Calculated properties

In9Mg2Sr [P4/mmm, No. 123] | LAK | N(E) within ~0.4 eV of EF: 0.403 states/eV per atom
Ga2HfZr2 [P4/mbm, No. 127], tin replacing gallium, 1 in 12 | DFT (PBEsol) | N(E) within ~0.4 eV of EF: 0.979 states/eV per atom
HfZr3Ir4Sn4 [Pm] | r2SCAN meta-GGA | formation energy: -0.66 eV/atom
Co4Pt5Cu [P4/mmm] | HSE06 hybrid DFT (remark: doubtful: it relaxed to a cell whose proportions differ from the given one's by over 8%) | formation energy: -0.44 eV/atom
Au2InNi(100) surface [I4/mmm, No. 139], 8.1 Å film | r2SCAN meta-GGA (remark: doubtful) | N(E) within ~0.2 eV of EF: 0.535 states/eV per atom
In5RhSc [P4/mmm, No. 123], neutral hydrogen at an interstitial site, 28-atom cell, from the pure elements | HSE06 hybrid DFT (remark: doubtful: it includes the strain energy of another functional's geometry) | formation energy: 0.57 eV
ordered WSe0.5Te1.5 [Pmc21, No. 26], nanosheet, 2 layers | r²SCAN+rVV10 | cleaving energy: 0.38 J/m2
Ca4Mg [Cc], neutral Mg vacancy, 30-atom cell | DFT (PBEsol) | N(E) within ~0.4 eV of EF: 1.239 states/eV per atom
Ag2CoCu3(10-10) surface [P-3m1, No. 164], 6.9 Å film | DFT (PBEsol) | WF: 4.56 eV
Ga2HfTi2(100) surface [P4/mbm, No. 127], 10.8 Å film | HSE06 hybrid DFT | N(E) within ~0.2 eV of EF: 0.763 states/eV per atom
Ag2Se4W [I-42m, No. 121], nanosheet, 2 layers | rVV10 | cleaving energy: 0.40 J/m2
C2Hf3Sn2Zr [P3m1, No. 156], neutral carbon vacancy (next to 3 Hf and 3 Zr), 32-atom cell, from the pure elements | r2SCAN meta-GGA | formation energy: 3.39 eV
Al4MgSr(10-10) surface [P6/mmm, No. 191], 12.0 Å film | HSEsol | WF: 4.18 eV
NaCl-type ytterbium phosphide, neutral phosphorus vacancy, 32-atom cell | r2SCAN meta-GGA (remark: doubtful) | N(E) within ~0.4 eV of EF: 5.670 states/eV per atom
HgLaPd [P31m, No. 157], cobalt replacing palladium (next to 6 Hg and 3 La), 1 in 9 | HSEsol | N(E) within ~0.4 eV of EF: 0.548 states/eV per atom | spin polarization near EF: -0.70 % | net spin magnetisation per cell: 1.904 μ_B | maximum spin magnetic moment on a single atom: 1.974 μ_B
Ni2Cu [C2/c], (001) surface, 10.1 Å film | HSE06 hybrid DFT (remark: doubtful: the cells may be in different spin or electronic states, so their differences needn't come from the stated change) | WF: 4.33 eV